First-principles data

compound; case; theory; remark; formation energy at the electrode's Fermi level (against hcp Ti and hcp Hf) [eV]
Ti_Hf in a stack of (010)-oriented m-HfO2 between (001)-oriented TiN electrodes with an O excess of 3.7 nm⁻²; 3.2 Å from the electrode's outer plane at interface 1, in the monoclinic HfO2, at a site bonded to 6 O, 9.4×10¹³ per cm²; HSE06; "one site in one model; a hybrid's energy for a metal is a doubtful reference; not checked against measurements"; 1.25